Computed values

Calculations on orthorhombic Zn4PdAg3Ba2 (C222) with r2SCAN meta-GGA (remark: doubtful: a label or description may not fit the structure that was computed) yield a mixing energy relative to BaAg2Zn2 and BaPd2Zn2 in the I4/mmm structure of 5.412 meV atom⁻¹. With HISS, we obtain for orthorhombic Zn2PdAgBa (F222) (remark: doubtful: a label or description may not fit the structure that was computed) a mixing energy relative to BaAg2Zn2 and BaPd2Zn2 in the I4/mmm structure of 22.14 meV atom⁻¹.